Q: What does TM give for Sr2Ag4Zn3In [C222]?
A: The density of states N(E) averaged over approximately E_F ± 0.4 eV is 0.491 states/eV per atom.

Q: What does r2SCAN meta-GGA give for Li replacing Au (Li_Au) (next to 10 Au and 2 Sn) in ζ′-Au5Sn (on 1 of 20 sublattice sites)?
A: The density of states N(E) averaged over approximately E_F ± 0.4 eV is 0.274 states/eV per atom.

Task: estimate the DFT (PBEsol) result for P replacing C (P_C) (site 1 of 4) in ordered Ge1.75Si1.25C [P1] (on 1 of 8 sublattice sites).
Answer: density of states N(E) averaged over approximately E_F ± 0.4 eV 0.187 states/eV per atom

Q: What does r2SCAN+D3(BJ) give for La2RuPt3As4 [P-4m2]?
A: The density of states N(E) averaged over approximately E_F ± 0.4 eV is 0.469 states/eV per atom.

Task: estimate the r2SCAN meta-GGA result for a neutral O vacancy in Ba2WAlO6 [I4/mmm] (30-atom cell).
Answer: density of states N(E) averaged over approximately E_F ± 0.4 eV 0.476 states/eV per atom

Task: estimate the TM result for Ge replacing Ga (Ge_Ga) in Ti2Ru3Ga [P-3m1] (on 1 of 6 sublattice sites).
Answer: density of states N(E) averaged over approximately E_F ± 0.4 eV 0.523 states/eV per atom

Task: estimate the DFT (PBEsol) result for Ni replacing Si (Ni_Si) in Hf5Si3 [P6_3/mcm] (on 1 of 12 sublattice sites).
Answer: density of states N(E) averaged over approximately E_F ± 0.4 eV 0.566 states/eV per atom

Task: estimate the OFR2 result for SbS [Cm] (remark: doubtful).
Answer: density of states N(E) averaged over approximately E_F ± 0.4 eV 0.137 states/eV per atom